DFT results

Crystal  Symmetry  System  Theory  Result
monoclinic TiCsSe2  C2/c  -  HSE  volume 36.6 Å³/atom
tetragonal Al6CuTa  P4/mmm  O_i (q = 0) center, 32-atom cell  r²SCAN  largest shift of a host atom 0.389 Å